Computed values

PBEsol on HSE06 geometries run on monoclinic hafnium(IV) oxide (No. 14), complex of a substitutional C impurity at the O site and a substitutional Sr impurity at the Hf site, charge -1, spin 1/2, on the O site with 3 Hf at a mean 2.08 Å, about C1 symmetry, nucleus: O with 3 Hf at 2.06 to 2.09 Å, 2.75 Å from the atom with the most spin finished: isotropic ¹⁷O hyperfine coupling a = -12.4 MHz, axial ¹⁷O hyperfine coupling b (A∥ = a + 2b) = -5.29 MHz, quadrupole coupling eQVzz/h of ¹⁷O = 0.72 MHz, net spin on the atom (in its Voronoi cell) = 0.036 electrons
HSE06 hybrid DFT run on rutile titanium(IV) oxide, substitutional Pd impurity at the Ti site, charge +2, spin 1, about Cs symmetry, nucleus: O with 1 Pd at 1.94 Å and 2 Ti at 2.14 to 2.18 Å, with the most spin, mean of 2 alike (remark: a lower, rearranged state exists) finished: isotropic ¹⁷O hyperfine coupling a = -27.5 MHz, axial ¹⁷O hyperfine coupling b (A∥ = a + 2b) = -61.8 MHz, quadrupole coupling eQVzz/h of ¹⁷O = -10.9 MHz, field-gradient asymmetry η = 0.82, net spin on the atom (in its Voronoi cell) = 0.831 electrons, net s spin on the atom (in its PAW sphere) = 0.013 electrons
r2SCAN on HSE06 geometries run on α-aluminum(III) oxide (No. 167), complex of a substitutional La impurity at the Al site and H in an interstitial position, charge 0, spin 1/2, about C1 symmetry, nucleus: O with 3 Al at 1.82 to 1.94 Å, 1 H at 1.97 Å and 1 La at 2.15 Å, 1.97 Å from the atom with the most spin (remark: this charge is never the stable one; in a test radical the isotropic part was over 25% off the all-electron value) finished: isotropic ¹⁷O hyperfine coupling a = -53.6 MHz, axial ¹⁷O hyperfine coupling b (A∥ = a + 2b) = -8.83 MHz
HSE06 hybrid DFT run on hexagonal germanium(IV) oxide, complex of a substitutional Hf impurity at the Ge site and a substitutional Si impurity at the Ge site, charge +1, spin 1/2, about C1 symmetry, nucleus: O with 1 Si at 1.60 Å and 1 Ge at 1.76 Å, 2.53 Å from the atom with the most spin (remark: HSE06, which gave the structure, may spread the hole too far) finished: isotropic ¹⁷O hyperfine coupling a = -6.13 MHz, axial ¹⁷O hyperfine coupling b (A∥ = a + 2b) = -23.6 MHz, quadrupole coupling eQVzz/h of ¹⁷O = -5.80 MHz, field-gradient asymmetry η = 0.88, net spin on the atom (in its Voronoi cell) = 0.135 electrons, net s spin on the atom (in its PAW sphere) = 0.002 electrons